Calculated properties

| compound | symmetry | case | theory | remark | result | measured |
|---|---|---|---|---|---|---|
| lithium dysprosium tantalum oxide (LiDy2TaO6) | P21/c, monoclinic | - | DFT-HSE06 | 4f levels left out | theoretical band gap 5.72 eV | - |
| yttrium aluminum silicide (YAlSi) | P-6m2, hexagonal | - | DFT-r2SCAN | - | rigidity modulus 64 GPa; Young's modulus of elasticity 154 GPa | - |
| Zn2HgCs2GeTe6(001) surface | C2/c, monoclinic | - | DFT-r2SCAN | - | ionization potential 4.17 eV | - |
| intermetallic TiFeIrAl | F-43m, cubic | temperature: 300, bands: hse06, carriers: electrons, doping: 19 | r2SCAN's bands fitted to HSE06's (with spin-orbit coupling) | - | E_g of the adopted band structure in HSE06 with spin-orbit interaction 1.55 eV | - |
| AlZnSiN3 | P21, monoclinic | - | DFT-HSE06 | - | theoretical direct band gap 5.13 eV; density ρ 4.36 g/cm³; ΔE vs. competing phases 5 meV atom⁻¹ | - |
| NaTaSe2 | P63/mmc | temperature: 300 | DFT-r2SCAN | - | κ_L along c at 300 K (r2SCAN-BTE) 3.19 W/(m·K) | - |
| wurtzite zinc oxide | P63mc, hexagonal | temperature: 300 | DFT-HSE06 | - | lattice thermal cond. κ_latt ∥ c (T = 300 K, HSE06, Boltzmann eq.) 58.56 W/(m·K) | thermal conductivity = 54 W/(m K) (single crystal, along c, 300 K) |
| intermetallic Mg2Ni9Zn2Ga6 | R-3m, rhombohedral | - | DFT-r2SCAN | - | density ρ 7.42 g/cm³; ΔE vs. competing phases 9 meV atom⁻¹; cohesive energy of the solid 3.77 eV atom⁻¹; N(E_F) 0.42 per eV per atom | - |